Calculated properties

Crystal	System	Method	Remark	ΔG‡ at 25 °C (maximum rise in G from the reactants or any prior minimum) [kJ/mol]
the aqueous cleavage of the Si-O bond of Si(OH)3-OSi(OH)3 (a cluster model of SiO2) by HF with acetic acid	3 further explicit waters, etchant at 1 mol/L, its parts already together, an alternative to the lowest path found, associative path	PBE0-D3(BJ)/SMD//B3LYP-D4	this method missed its lab check	48.6